Calculated properties

## amorphous InGaZnO4 with a low mass density of 5.24 g cm⁻³, O atom (bonded to 2 In and 2 Zn at 2.03 to 2.29 Å), no defects, quench #5
LAK on r2SCAN geometries results
remark: such values missed their lab check; a learned potential made the glass
¹⁷O QCC (C_Q): -1.83 MHz